First-principles data

In₃P₂Sb (space group I-4m2, tetragonal)
functional: PET-OMat-S (machine-learned potential)
GH: 23.97 GPa
E_Hill: 61.74 GPa
elastic modulus C11: 85.59 GPa
elastic modulus C12: 20.80 GPa
elastic modulus C13: 38.79 GPa
elastic modulus C33: 68.26 GPa

Pd₅In₂Cu (space group I4/mmm, tetragonal)
functional: SevenNet-0 (machine-learned potential)
GH: 35.30 GPa
E_Hill: 97.55 GPa
elastic modulus C11: 184.4 GPa
elastic modulus C12: 102.8 GPa
elastic modulus C13: 125.5 GPa
elastic modulus C33: 161.1 GPa

Rb₂Ag₂SeTe (space group P-6m2, hexagonal)
functional: LDA
GH: 17.85 GPa
E_Hill: 45.58 GPa
elastic modulus C11: 86.72 GPa
elastic modulus C12: 45.39 GPa
elastic modulus C13: 15.26 GPa
elastic modulus C33: 32.76 GPa

SrAl2SnO6 (space group R-3)
functional: MACE-MPA-0+D3(BJ) (machine-learned potential)
GH: 56.57 GPa
E_Hill: 145.9 GPa
elastic modulus C11: 274.4 GPa
elastic modulus C12: 97.91 GPa
elastic modulus C13: 41.73 GPa
elastic modulus C33: 172.4 GPa

CuAgGe4P6 (space group Cm)
functional: MACE-MPA-0 (machine-learned potential)
GH: 22.53 GPa
E_Hill: 61.06 GPa
highest Gamma-point phonon wavenumber of the calculated cell: 327.7 cm^-1
enthalpy of mixing ΔH_mix from the Imm2 end members CuGe₂P₃ and AgGe₂P₃: 4.825 meV atom⁻¹
Voigt-Reuss-Hill Poisson ratio ν_VRH: 0.355
speed of sound (longitudinal, polycrystalline): 4.736 km s⁻¹

CdInAsS (space group R3m)
functional: PBEsol
GH: 22.24 GPa
E_Hill: 59.10 GPa
elastic modulus C11: 93.81 GPa
elastic modulus C12: 42.62 GPa
elastic modulus C13: 36.26 GPa
elastic modulus C33: 98.81 GPa

InAlO₃ (space group R32, rhombohedral)
functional: PBEsol
GH: 89.55 GPa
E_Hill: 233.9 GPa
elastic modulus C11: 353.9 GPa
elastic modulus C12: 170.1 GPa
elastic modulus C13: 120.9 GPa

Mg2Zn2CdO5 (space group Cm)
functional: MACE-MPA-0 (machine-learned potential)
GH: 37.23 GPa
E_Hill: 100.3 GPa
highest Gamma-point phonon wavenumber of the calculated cell: 541.2 cm^-1
enthalpy of mixing ΔH_mix from the Imm2 end members Mg₂Zn₃O₅ and Mg₂Cd₃O₅: 3.958 meV atom⁻¹
Voigt-Reuss-Hill Poisson ratio ν_VRH: 0.346
speed of sound (longitudinal, polycrystalline): 5.800 km s⁻¹

monoclinic NiP2 (space group C2/c)
functional: PET-OMAD-S (machine-learned potential)
GH: 64.85 GPa
E_Hill: 165.2 GPa
ΔE relative to the pyrite structure: 69.49 meV atom⁻¹
Voigt-Reuss-Hill Poisson ratio ν_VRH: 0.274
speed of sound (longitudinal, polycrystalline): 6.686 km s⁻¹
S-wave velocity of the polycrystalline material: 3.733 km s⁻¹

CsBiF4 (space group P4/mmm)
functional: LDA
GH: 27.69 GPa
E_Hill: 73.66 GPa
elastic modulus C11: 122.6 GPa
elastic modulus C12: 47.74 GPa
elastic modulus C13: 46.97 GPa

Ag₂Zn₂In₂TeSe₅ (space group P1, triclinic)
functional: PBEsol
GH: 17.65 GPa
E_Hill: 47.79 GPa
highest Gamma-point phonon wavenumber of the calculated cell: 225.8 cm^-1
enthalpy of mixing ΔH_mix from the Cm end members AgZnInTe₃ and AgZnInSe₃: 5.034 meV atom⁻¹
Voigt-Reuss-Hill Poisson ratio ν_VRH: 0.354
speed of sound (longitudinal, polycrystalline): 3.686 km s⁻¹

CoNi7 (space group Fm-3m)
functional: EAM (force field)
GH: 82.61 GPa
E_Hill: 214.9 GPa
elastic modulus C11: 241.4 GPa
elastic modulus C12: 149.1 GPa
elastic modulus C44: 121.9 GPa
Voigt-Reuss-Hill Poisson ratio ν_VRH: 0.301